First-principles data

Within MACE-MPA-0 (machine-learned potential), Sn3Ge5S8 (space group Cm) (Cm order with 38% unlike pairs) is found to have an energy relative to the Cm ordering with 25% unlike pairs of 1.006 meV atom⁻¹.